Calculated properties

Compound & Case & Theory & Remark & Number of electrons transferred from the defect to the electrode (Bader) & Shortest bond length of the F atom, to Hf [Å] & Bader charge of the F atom [e] \\
\hline
F interstitial in a TiN(001)/monoclinic HfO2(010)/TiN(001) stack containing 3.7 additional O per nm² & at interface 1, 2.6 Å away from the last atomic plane of the electrode, 9.4×10¹³ cm⁻² & DFT (r2SCAN) & one site in one model & -0.39 & 2.02 & -0.77 \\